DFT results

3R-silver indium oxide by PBEsol -> C33 316.5 GPa, C44 11.54 GPa, Poisson's ratio from the Hill-averaged bulk and shear moduli 0.382
Ga2SnCdLi2 (R3m, #160) by PBE -> C33 59.84 GPa, C44 18.16 GPa, Poisson's ratio from the Hill-averaged bulk and shear moduli 0.316, polycrystalline longitudinal sound velocity 3.375 km s⁻¹, isotropic aggregate V_S 1.752 km s⁻¹, θ_D^el 208.0 K
2H-tungsten ditelluride by LDA+SOC -> C33 52.94 GPa, C44 26.70 GPa, Poisson's ratio from the Hill-averaged bulk and shear moduli 0.166
ordered In0.5GaAl0.5O3 (R3, #146) by LDA -> C33 334.9 GPa, C44 85.59 GPa, Poisson's ratio from the Hill-averaged bulk and shear moduli 0.310, polycrystalline longitudinal sound velocity 7.444 km s⁻¹, isotropic aggregate V_S 3.908 km s⁻¹, θ_D^el 606.2 K
ordered Ge0.5Si2Sn0.5C2 (P3m1, #156) by GFN1-xTB (tight binding) -> C33 334.8 GPa, C44 60.06 GPa
Bi2Pd2Ba (P4/mmm, #123) by PBEsol -> C33 97.63 GPa, C44 18.87 GPa, Drude plasma energy ħω_p averaged over directions 4.289 eV, Drude ħω_p (ab-plane component) 4.300 eV, c-axis unscreened plasma energy 4.267 eV, ρ_0λ averaged over transport directions 19.16 10⁻¹⁶ Ω m²
Ga3P2Sb (P3m1, #156) by PBEsol -> C33 147.3 GPa, C44 36.64 GPa, Poisson's ratio from the Hill-averaged bulk and shear moduli 0.254, empirically predicted hardness H_V 6.175 GPa, polycrystalline longitudinal sound velocity 5.091 km s⁻¹, isotropic aggregate V_S 2.925 km s⁻¹
K3Sb (potassium antimonide) (P63/mmc, #194) by LDA -> C33 31.48 GPa, C44 5.30 GPa, Poisson's ratio from the Hill-averaged bulk and shear moduli 0.272, polycrystalline longitudinal sound velocity 3.118 km s⁻¹, isotropic aggregate V_S 1.744 km s⁻¹, θ_D^el 169.7 K